[r2SCAN meta-GGA] Zr8O2N in P-3m1, #164: intraband plasma frequency = 3.14 eV, rms Fermi velocity ⟨v_F²⟩^(1/2) = 2.91 ×10⁵ m/s, bulk resistivity × electron mean free path = 15.6 ×10⁻¹⁶ Ω m², ωp,min = 2.05 eV, maximum plasma energy ħω_p = 3.56 eV, ρλ product along the best axis = 12.3 ×10⁻¹⁶ Ω m²
[r2SCAN+rVV10] Pd2ZrSe3 in P2_1/m, #11: intraband plasma frequency = 2.58 eV, rms Fermi velocity ⟨v_F²⟩^(1/2) = 2.97 ×10⁵ m/s, bulk resistivity × electron mean free path = 23.2 ×10⁻¹⁶ Ω m², ωp,min = 1.35 eV, maximum plasma energy ħω_p = 3.74 eV, ρλ product along the best axis = 11.9 ×10⁻¹⁶ Ω m²
[r2SCAN+U] Sr2MnAlO6 in Fm-3m, #225: intraband plasma frequency = 2.38 eV, rms Fermi velocity ⟨v_F²⟩^(1/2) = 3.27 ×10⁵ m/s, bulk resistivity × electron mean free path = 29.1 ×10⁻¹⁶ Ω m², current spin polarisation P = -100 %
[r2SCAN meta-GGA] La2Co3RuP4 in P-4m2: intraband plasma frequency = 3.40 eV, rms Fermi velocity ⟨v_F²⟩^(1/2) = 3.86 ×10⁵ m/s, bulk resistivity × electron mean free path = 17.8 ×10⁻¹⁶ Ω m², ωp,min = 1.76 eV, maximum plasma energy ħω_p = 3.97 eV, ρλ product along the best axis = 13.2 ×10⁻¹⁶ Ω m²
[r2SCAN+rVV10] SrLa3Y2Te6 in C2/m, #12: intraband plasma frequency = 3.74 eV, rms Fermi velocity ⟨v_F²⟩^(1/2) = 5.44 ×10⁵ m/s, bulk resistivity × electron mean free path = 20.6 ×10⁻¹⁶ Ω m², ωp,min = 3.28 eV, maximum plasma energy ħω_p = 4.00 eV, ρλ product along the best axis = 18.4 ×10⁻¹⁶ Ω m²
[r2SCAN meta-GGA] Ca2MnGaSe5 in Cmc2_1, #36: intraband plasma frequency = 1.34 eV, rms Fermi velocity ⟨v_F²⟩^(1/2) = 2.82 ×10⁵ m/s, bulk resistivity × electron mean free path = 86.3 ×10⁻¹⁶ Ω m², ωp,min = 1.28 eV, maximum plasma energy ħω_p = 1.38 eV, ρλ product along the best axis = 70.4 ×10⁻¹⁶ Ω m²
[r2SCAN meta-GGA] Y3PtGa3 in C2/m, #12: intraband plasma frequency = 2.68 eV, rms Fermi velocity ⟨v_F²⟩^(1/2) = 3.55 ×10⁵ m/s, bulk resistivity × electron mean free path = 27.0 ×10⁻¹⁶ Ω m², ωp,min = 1.77 eV, maximum plasma energy ħω_p = 3.71 eV, ρλ product along the best axis = 15.3 ×10⁻¹⁶ Ω m²
[r2SCAN meta-GGA] CaPt2Al9 in I4_1/amd, #141: intraband plasma frequency = 3.31 eV, rms Fermi velocity ⟨v_F²⟩^(1/2) = 4.84 ×10⁵ m/s, bulk resistivity × electron mean free path = 24.1 ×10⁻¹⁶ Ω m², ωp,min = 2.18 eV, maximum plasma energy ħω_p = 4.83 eV, ρλ product along the best axis = 12.7 ×10⁻¹⁶ Ω m²
[r2SCAN meta-GGA] LaBi2O4Se in P4/mmm: intraband plasma frequency = 2.02 eV, rms Fermi velocity ⟨v_F²⟩^(1/2) = 3.96 ×10⁵ m/s, bulk resistivity × electron mean free path = 52.8 ×10⁻¹⁶ Ω m², ωp,min = 0.85 eV, maximum plasma energy ħω_p = 2.41 eV, ρλ product along the best axis = 39.1 ×10⁻¹⁶ Ω m²
[r2SCAN meta-GGA] Zr2Co3Sn2 in R3m, #160: intraband plasma frequency = 1.96 eV, rms Fermi velocity ⟨v_F²⟩^(1/2) = 1.94 ×10⁵ m/s, bulk resistivity × electron mean free path = 27.3 ×10⁻¹⁶ Ω m², ωp,min = 1.83 eV, maximum plasma energy ħω_p = 2.02 eV, ρλ product along the best axis = 25.8 ×10⁻¹⁶ Ω m²
[r2SCAN meta-GGA] Ba4Bi3ScO12 in Im-3m, #229: intraband plasma frequency = 1.78 eV, rms Fermi velocity ⟨v_F²⟩^(1/2) = 3.04 ×10⁵ m/s, bulk resistivity × electron mean free path = 52.4 ×10⁻¹⁶ Ω m²
[r2SCAN meta-GGA] ScHfCo2Al4 in Amm2, #38: intraband plasma frequency = 3.64 eV, rms Fermi velocity ⟨v_F²⟩^(1/2) = 3.59 ×10⁵ m/s, bulk resistivity × electron mean free path = 14.3 ×10⁻¹⁶ Ω m², ωp,min = 2.91 eV, maximum plasma energy ħω_p = 4.26 eV, ρλ product along the best axis = 11.1 ×10⁻¹⁶ Ω m²
[r2SCAN meta-GGA] MgIn8Sn2 in P4/mmm, #123: intraband plasma frequency = 6.12 eV, rms Fermi velocity ⟨v_F²⟩^(1/2) = 9.50 ×10⁵ m/s, bulk resistivity × electron mean free path = 13.4 ×10⁻¹⁶ Ω m², ωp,min = 5.82 eV, maximum plasma energy ħω_p = 6.27 eV, ρλ product along the best axis = 12.8 ×10⁻¹⁶ Ω m²
[r2SCAN meta-GGA] La5Pd2Al in I4/mcm: intraband plasma frequency = 1.68 eV, rms Fermi velocity ⟨v_F²⟩^(1/2) = 2.30 ×10⁵ m/s, bulk resistivity × electron mean free path = 44.8 ×10⁻¹⁶ Ω m², ωp,min = 1.55 eV, maximum plasma energy ħω_p = 1.74 eV, ρλ product along the best axis = 43.3 ×10⁻¹⁶ Ω m²
[r2SCAN meta-GGA] Ti8PdSn2 in C2/m: intraband plasma frequency = 1.39 eV, rms Fermi velocity ⟨v_F²⟩^(1/2) = 1.23 ×10⁵ m/s, bulk resistivity × electron mean free path = 34.9 ×10⁻¹⁶ Ω m², ωp,min = 1.24 eV, maximum plasma energy ħω_p = 1.59 eV, ρλ product along the best axis = 29.2 ×10⁻¹⁶ Ω m²
[r2SCAN meta-GGA] RbAu2Tl2 in C2/m, #12: intraband plasma frequency = 3.70 eV, rms Fermi velocity ⟨v_F²⟩^(1/2) = 6.17 ×10⁵ m/s, bulk resistivity × electron mean free path = 25.4 ×10⁻¹⁶ Ω m², ωp,min = 2.86 eV, maximum plasma energy ħω_p = 4.28 eV, ρλ product along the best axis = 20.5 ×10⁻¹⁶ Ω m²
[r2SCAN meta-GGA] MgPt3B in R-3m: intraband plasma frequency = 4.37 eV, rms Fermi velocity ⟨v_F²⟩^(1/2) = 7.55 ×10⁵ m/s, bulk resistivity × electron mean free path = 20.3 ×10⁻¹⁶ Ω m², ωp,min = 3.44 eV, maximum plasma energy ħω_p = 5.79 eV, ρλ product along the best axis = 12.3 ×10⁻¹⁶ Ω m²
[r2SCAN meta-GGA] TaRuRhPt in Pmmm: intraband plasma frequency = 5.26 eV, rms Fermi velocity ⟨v_F²⟩^(1/2) = 6.03 ×10⁵ m/s, bulk resistivity × electron mean free path = 11.3 ×10⁻¹⁶ Ω m², ωp,min = 4.81 eV, maximum plasma energy ħω_p = 5.86 eV, ρλ product along the best axis = 9.09 ×10⁻¹⁶ Ω m²
[r2SCAN meta-GGA] Ba2Pt4Sn3Ge in P-4m2: intraband plasma frequency = 4.17 eV, rms Fermi velocity ⟨v_F²⟩^(1/2) = 5.81 ×10⁵ m/s, bulk resistivity × electron mean free path = 17.0 ×10⁻¹⁶ Ω m², ωp,min = 2.32 eV, maximum plasma energy ħω_p = 4.83 eV, ρλ product along the best axis = 12.5 ×10⁻¹⁶ Ω m²
[r2SCAN meta-GGA] ZrRhCu in Cmcm: intraband plasma frequency = 3.89 eV, rms Fermi velocity ⟨v_F²⟩^(1/2) = 3.78 ×10⁵ m/s, bulk resistivity × electron mean free path = 13.7 ×10⁻¹⁶ Ω m², ωp,min = 3.62 eV, maximum plasma energy ħω_p = 4.05 eV, ρλ product along the best axis = 12.4 ×10⁻¹⁶ Ω m²
[r2SCAN meta-GGA] BaAg2 in I4_1/amd, #141: intraband plasma frequency = 3.68 eV, rms Fermi velocity ⟨v_F²⟩^(1/2) = 5.84 ×10⁵ m/s, bulk resistivity × electron mean free path = 23.3 ×10⁻¹⁶ Ω m², ωp,min = 3.11 eV, maximum plasma energy ħω_p = 4.62 eV, ρλ product along the best axis = 15.3 ×10⁻¹⁶ Ω m²
[r2SCAN+rVV10] BaCu in P6_3/mmc, #194: intraband plasma frequency = 2.74 eV, rms Fermi velocity ⟨v_F²⟩^(1/2) = 4.49 ×10⁵ m/s, bulk resistivity × electron mean free path = 32.1 ×10⁻¹⁶ Ω m², ωp,min = 2.52 eV, maximum plasma energy ħω_p = 2.84 eV, ρλ product along the best axis = 30.1 ×10⁻¹⁶ Ω m²
[r2SCAN meta-GGA] TaPt3 in Pmmn: intraband plasma frequency = 3.79 eV, rms Fermi velocity ⟨v_F²⟩^(1/2) = 4.18 ×10⁵ m/s, bulk resistivity × electron mean free path = 16.0 ×10⁻¹⁶ Ω m², ωp,min = 2.73 eV, maximum plasma energy ħω_p = 4.32 eV, ρλ product along the best axis = 12.8 ×10⁻¹⁶ Ω m²
[r2SCAN meta-GGA] NbCrGe in Pnma, #62: intraband plasma frequency = 1.50 eV, rms Fermi velocity ⟨v_F²⟩^(1/2) = 2.43 ×10⁵ m/s, bulk resistivity × electron mean free path = 54.8 ×10⁻¹⁶ Ω m², ωp,min = 1.38 eV, maximum plasma energy ħω_p = 1.66 eV, ρλ product along the best axis = 46.8 ×10⁻¹⁶ Ω m²
[r2SCAN meta-GGA] Cs2PtHg in P-3m1, #164: intraband plasma frequency = 2.85 eV, rms Fermi velocity ⟨v_F²⟩^(1/2) = 5.49 ×10⁵ m/s, bulk resistivity × electron mean free path = 37.5 ×10⁻¹⁶ Ω m², ωp,min = 1.37 eV, maximum plasma energy ħω_p = 4.54 eV, ρλ product along the best axis = 16.0 ×10⁻¹⁶ Ω m²
[r2SCAN meta-GGA] LaMgPdCu in R3m, #160: intraband plasma frequency = 4.60 eV, rms Fermi velocity ⟨v_F²⟩^(1/2) = 5.52 ×10⁵ m/s, bulk resistivity × electron mean free path = 14.2 ×10⁻¹⁶ Ω m², ωp,min = 3.15 eV, maximum plasma energy ħω_p = 5.17 eV, ρλ product along the best axis = 11.5 ×10⁻¹⁶ Ω m²
[r2SCAN+U] Sr2FeGeO6 in Fm-3m, #225: intraband plasma frequency = 1.94 eV, rms Fermi velocity ⟨v_F²⟩^(1/2) = 2.04 ×10⁵ m/s, bulk resistivity × electron mean free path = 31.6 ×10⁻¹⁶ Ω m², current spin polarisation P = 82 %
[r2SCAN+rVV10] SrLa2YSe4 in P2/m, #10: intraband plasma frequency = 4.12 eV, rms Fermi velocity ⟨v_F²⟩^(1/2) = 6.20 ×10⁵ m/s, bulk resistivity × electron mean free path = 19.0 ×10⁻¹⁶ Ω m², ωp,min = 3.99 eV, maximum plasma energy ħω_p = 4.29 eV, ρλ product along the best axis = 18.0 ×10⁻¹⁶ Ω m²
[r2SCAN meta-GGA] Sr2Pd4GeSb3 in P-4m2, #115: intraband plasma frequency = 4.48 eV, rms Fermi velocity ⟨v_F²⟩^(1/2) = 5.83 ×10⁵ m/s, bulk resistivity × electron mean free path = 15.1 ×10⁻¹⁶ Ω m², ωp,min = 3.24 eV, maximum plasma energy ħω_p = 4.98 eV, ρλ product along the best axis = 12.5 ×10⁻¹⁶ Ω m²
[r2SCAN meta-GGA] Ba3PtIn3 in C2/m: intraband plasma frequency = 2.68 eV, rms Fermi velocity ⟨v_F²⟩^(1/2) = 3.58 ×10⁵ m/s, bulk resistivity × electron mean free path = 27.0 ×10⁻¹⁶ Ω m², ωp,min = 1.49 eV, maximum plasma energy ħω_p = 3.91 eV, ρλ product along the best axis = 13.1 ×10⁻¹⁶ Ω m²
[r2SCAN+rVV10] TcOCl2 in Immm: intraband plasma frequency = 3.69 eV, rms Fermi velocity ⟨v_F²⟩^(1/2) = 4.91 ×10⁵ m/s, bulk resistivity × electron mean free path = 19.2 ×10⁻¹⁶ Ω m², ωp,min = 0.27 eV, maximum plasma energy ħω_p = 5.97 eV, ρλ product along the best axis = 8.19 ×10⁻¹⁶ Ω m²
[r2SCAN meta-GGA] ZnSiAs2 (zinc silicon arsenide) in R3m, #160: intraband plasma frequency = 1.13 eV, rms Fermi velocity ⟨v_F²⟩^(1/2) = 3.31 ×10⁵ m/s, bulk resistivity × electron mean free path = 136 ×10⁻¹⁶ Ω m², ωp,min = 0.81 eV, maximum plasma energy ħω_p = 1.26 eV, ρλ product along the best axis = 114 ×10⁻¹⁶ Ω m²